Calculated properties

We ran r2SCAN on Li3Ca2YbPb3 in P-6m2 and found that its formation energy is -0.60 eV per atom.

When (NH4)2Cu2P6O18·8H2O in P-1 is calculated with r2SCAN+U+rVV10, the formation energy is -1.47 eV per atom.

We ran r2SCAN+rVV10 on Tl2TeS8 in P-1 and found that its formation energy is -0.07 eV per atom.

When K2U3TaO12 in C2/m is calculated with r2SCAN+U, the formation energy is -3.08 eV per atom.

When Cs3CrSe4 in Aem2 is calculated with r2SCAN+rVV10, the formation energy is -1.04 eV per atom.

We ran r2SCAN+U on Li2AlCrO4 in P2/m and found that its formation energy is -2.72 eV per atom.

We ran r2SCAN on Fe3Ga in Immm and found that its formation energy is -0.10 eV per atom.

We ran r2SCAN on Rh2AuZn3 in Cmmm and found that its formation energy is -0.44 eV per atom.

When Zr3NiS in Pnma is calculated with r2SCAN, the formation energy is -0.86 eV per atom.

When La2Ga3Ge4 in Cmce is calculated with r2SCAN, the formation energy is -0.49 eV per atom.

We ran r2SCAN on Ba6PtO5 in C2/m and found that its formation energy is -2.36 eV per atom.

When MgCo6GaC2 in Fm-3m is calculated with r2SCAN, the formation energy is 0.04 eV per atom.

When CsNpO4 in P4/mmm is calculated with r2SCAN, the formation energy is -2.61 eV per atom.

When Sr3H5Cl in Cmcm is calculated with r2SCAN, the formation energy is -1.02 eV per atom.

We ran r2SCAN on Sc3MnRh4 in P4/mmm and found that its formation energy is -0.92 eV per atom.

We ran r2SCAN on Sc3Pt2Zn in P-3m1 and found that its formation energy is -1.03 eV per atom.

When YZnIn6 in P4/mmm is calculated with r2SCAN, the formation energy is -0.18 eV per atom.

When U3O6S2 in Amm2 is calculated with r2SCAN+U, the formation energy is -2.82 eV per atom.

We ran r2SCAN on InTi4Se8 in F-43m and found that its formation energy is -1.23 eV per atom.

When Y6Ga2O in P21/c is calculated with r2SCAN, the formation energy is -1.03 eV per atom.

We ran r2SCAN+U+rVV10 on MnIBr2 in Cm and found that its formation energy is -0.76 eV per atom.

When Ca6Au5Sn in Immm is calculated with r2SCAN, the formation energy is -0.80 eV per atom.

We ran r2SCAN+rVV10 on CsLiSnCl6 in P312 and found that its formation energy is -1.71 eV per atom.

When AcCmV2O8 in I-4m2 is calculated with r2SCAN, the formation energy is -3.21 eV per atom.